{"formula": "gas-phase reaction MoOCl4 + Si(OH)(OSiH3)3 → MoO(OH)Cl3 + SiCl(OSiH3)3", "case": "second reactant: a molecular model of a lone silanol; surface modeled: silica", "xc": "ωB97M-V//ωB97X-D3(BJ)", "Eckart tunnelling factor κ at 100 °C for the highest TS": 1, "Eckart tunnelling factor κ at 200 °C for the highest TS": 1, "Eckart tunnelling factor κ at 300 °C for the highest TS": 1, "Eckart tunnelling factor κ at 400 °C for the highest TS": 1}
{"formula": "isolated system of one neutral vanadium atom and one neutral lutetium atom", "case": "most stable electronic state found", "xc": "scalar-relativistic r2SCAN", "highest occupied one-electron energy level at an internuclear separation of 0.3 Å [eV]": -5.13, "highest occupied one-electron energy level at an internuclear separation of 0.35 Å [eV]": -6.19, "highest occupied one-electron energy level at an internuclear separation of 0.4 Å [eV]": -5.94, "highest occupied one-electron energy level at an internuclear separation of 0.45 Å [eV]": -5.81, "highest occupied one-electron energy level at an internuclear separation of 0.5 Å [eV]": -5.57, "highest occupied one-electron energy level at an internuclear separation of 0.6 Å [eV]": -5.18}
{"formula": "amorphous SiO2 with 4.1×10¹⁴ OH/cm²", "case": "Mo(CO)6 adsorbed on a full inhibitor layer of pivalic acid (bound by tBuCOOH + OH* → C5H9O2* + H2O; 2.8 per nm²), less one molecule per cell,, 1.45 nm² supercell, gas pressure 10 Pa", "xc": "transition-state theory on r2SCAN+rVV10", "remark": "not checked against measurements; one patch of a glass that a learned potential made; the slab has a lower form; with estimated vibrations", "log10 of the equilibrium fractional coverage of the molecular (non-dissociated) precursor state at 250 °C, ignoring its reactions": -7.0}
{"formula": "additional F atom in a-Ta2N", "case": "averaged over structural models", "xc": "r2SCAN on a learned potential's geometries", "remark": "a learned potential made the glass; too high, as those sites weren't relaxed in DFT", "median energy of its other sites above the most stable [eV]": 2.68}
{"formula": "Cu", "sg": "#225", "case": "Cu vacancy at the top of the slip by 1/2[1-10] on (110)", "xc": "RPBE on r2SCAN geometries", "remark": "not checked against measurements", "segregation energy at the site closest to the fault plane (negative = bound) [eV]": -0.823}
{"formula": "isolated system of one neutral silicon atom and one neutral arsenic atom", "case": "lowest state found, V(r)/(Z_1Z_2e²/4πε_0r)", "xc": "scalar-relativistic r2SCAN", "remark": "not checked against measurements", "screening function of the repulsive pair potential at 1.1 Å": 0.00810, "screening function of the repulsive pair potential at 1.2 Å": 0.00575, "screening function of the repulsive pair potential at 1.3 Å": 0.00389, "screening function of the repulsive pair potential at 1.4 Å": 0.00243, "screening function of the repulsive pair potential at 1.5 Å": 0.00130, "screening function of the repulsive pair potential at 1.6 Å": 0.000461}
{"formula": "SiH3(NiPr2)(ads) on clean Ir(111)", "case": "molecularly adsorbed at 0.98 per nm²", "xc": "r2SCAN+rVV10", "remark": "at best metastable, as a reacted form is lower in r2SCAN+rVV10", "shortest non-bonded adsorbate H to surface Ir distance [Å]": 2.44, "largest change in C–H bond distance upon adsorption [Å]": 0.017, "largest change in Si–H bond distance upon adsorption [Å]": -0.012}
{"formula": "wurtzite InN", "sg": "P63mc", "case": "Cl on N's site, with the pure elements as reservoirs", "xc": "hybrid DFT (HSE06)", "remark": "an unsure finite-size correction; not checked against measurements", "ΔHf (EF = E_VBM + Eg/2) [eV]": -2.42, "thermodynamically stable charge state at EF = E_VBM + Eg/2 [e]": 2, "E_f(q = +2, EF = E_VBM) [eV]": -3.10}
{"formula": "tetragonal (P42/nmc) ZrO2 with Y on 6.25% of the cation sites and compensating vacancies on 1.56% of the O sites", "case": "clamped to the polar phase's (111) plane at -2% biaxial strain, in its own lowest orientation, one quasi-random Zr30Y2O63 cell", "xc": "DFT-LDA", "remark": "not checked against measurements", "minimum pseudocubic lattice parameter [Å]": 5.020, "intermediate axis length of the pseudocubic unit cell [Å]": 5.031, "longest pseudocubic lattice constant [Å]": 5.096}
{"formula": "amorphous Si2N2O slab bearing NH2 (1.7 nm⁻²), OH (3.4 nm⁻²) and NH (3.4 nm⁻²)", "case": "(dimethylamino)trimethylsilane adsorbed, supercell area of 1.18 nm²", "xc": "transition-state theory on HSE06-D3(BJ)//r2SCAN+rVV10", "remark": "not checked against measurements; one patch of a glass that a learned potential made; the slab has a lower form", "molecular desorption activation energy from the local Arrhenius slope at 250 °C [eV]": 0.75, "common logarithm of k_des in s⁻¹ for the molecularly adsorbed species leaving intact at 150 °C": 9.1, "common logarithm of k_des in s⁻¹ for the molecularly adsorbed species leaving intact at 250 °C": 10.8, "common logarithm of k_des in s⁻¹ for the molecularly adsorbed species leaving intact at 350 °C": 12.0, "common logarithm of k_des in s⁻¹ for the molecularly adsorbed species leaving intact at 450 °C": 12.8}
{"formula": "Dy-substituted anatase TiO2 with 2 Dy on the Ti sublattice and 1 vacancy on the O sublattice per 12 f.u.", "case": "stress-free P1 structure, lowest-energy arrangement identified", "xc": "r2SCAN+rVV10", "remark": "not checked against measurements; the anatase cell is partly reconstructed; 4f levels left out", "proportion of the valence band edge derived from oxygen states": 0.93, "proportion of the conduction band edge derived from titanium states": 0.90, "proportion of the conduction band edge derived from oxygen states": 0.09}
{"formula": "Ti2Cd", "sg": "#139", "case": "relaxed using the r2SCAN functional", "xc": "DFT (r2SCAN)", "Sharvin conductance per unit area through the (001) plane [×10¹⁵ S/m²]": 0.254, "Sharvin conductance per unit area through the (100) plane [×10¹⁵ S/m²]": 0.403, "Sharvin conductance per unit area through the (110) plane [×10¹⁵ S/m²]": 0.432, "Sharvin conductance per unit area through the (101) plane [×10¹⁵ S/m²]": 0.401, "Sharvin conductance per unit area through the (111) plane [×10¹⁵ S/m²]": 0.433}
{"formula": "ZnInGaO4", "sg": "#160", "case": "Y_Zn defect, modeled as ordered, q = +1 defects at 1E20/cm³, no phonon scattering by electrons or holes", "xc": "r2SCAN + T-matrix and Boltzmann transport", "remark": "this method missed its lab check on dopants that give free carriers; the real, disordered material conducts heat much less well", "mean inverse phonon lifetime at 0.5 THz from the defect mass difference alone [ns⁻¹]": 0.00068, "mean inverse phonon lifetime at 1 THz from the defect mass difference alone [ns⁻¹]": 0.012, "mean inverse phonon lifetime at 1.5 THz from the defect mass difference alone [ns⁻¹]": 0.075, "mean inverse phonon lifetime at 2 THz from the defect mass difference alone [ns⁻¹]": 0.38, "mean inverse phonon lifetime at 3 THz from the defect mass difference alone [ns⁻¹]": 5.9, "mean inverse phonon lifetime at 4 THz from the defect mass difference alone [ns⁻¹]": 14}
{"formula": "gas-phase ligand exchange MoCp(CO)2(NO) + AlCl3 → MoCl(CO)2(NO) + AlCpCl2", "xc": "r2SCAN-D4//ωB97X-D3(BJ)", "remark": "not checked against measurements", "TS enthalpy at 298 K relative to separated reactants (singlet pathway, step 1 of 2) [kJ/mol]": 26.3}
{"formula": "adlayer of atomic Mo on Mo/Si-terminated tetragonal MoSi2(110)", "case": "A = 1.25 nm²", "xc": "rev-vdW-DF2", "remark": "at best metastable in rev-vdW-DF2", "φ (coverage 17.6 nm⁻²) [eV]": 4.18, "average Bader charge per adsorbate at a coverage of 17.6 nm⁻² [e]": 0.02}
{"formula": "O vacancy in amorphous In–Ga–Zn–O with a cation ratio In:Ga:Zn of 5:1:3", "case": "sample #6, 168 atoms", "xc": "hybrid DFT (HSE06)", "remark": "a learned potential made the glass; not checked against measurements", "long-range migration barrier from the lowest-energy site, charge state +2 [eV]": 1.35}